Simulation summary

formula	space group	method	result
beta-LiUO2(AsO4)	P-1	r2SCAN	ratio of bulk to shear moduli (K/G) 2.15; longitudinal sound velocity 3.88 km/s; transverse speed of sound 2.08 km/s; Debye sound velocity v_D 2.32 km/s; Debye temperature (Θ_D) 284 K; κ_min 0.75 W/m-K
Sc2Se2S	Immm, no. 71	r2SCAN	average QTAIM charge of Sc 1.83 e; average QTAIM charge of Se -1.18 e; average QTAIM charge of S -1.30 e